Calculated properties

Formula & Case & Method & Remark & Result \\
\hline
amorphous mixed oxide of indium, gallium and zinc in the atomic proportions 3:2:1 & Ga atom (bonded to 4 O at 1.83 to 1.89 Å), defect-free, melt-quenched sample 6 & r²SCAN & such values missed their lab check; a learned potential made the glass & quadrupole interaction constant C_Q of the ⁷¹Ga nucleus -17.8 MHz; electric field gradient asymmetry parameter 0.21 \\
OH-terminated SiO$_2$(101) (α-cristobalite, single silanols, 4.9 OH nm⁻²) & etch step (*O)SnF3 + HF(g) → *OH + SnF4(g) (HF breaking the last Sn-O back bond; once the site has reacted with 2 HF; Sn in place of the reacting Si atom; the site also has a dative bond to *OH), 1.63 nm² supercell & r2SCAN+rVV10 & - & bond length d_O–H in the product for the bond formed in the reaction 0.97 Å \\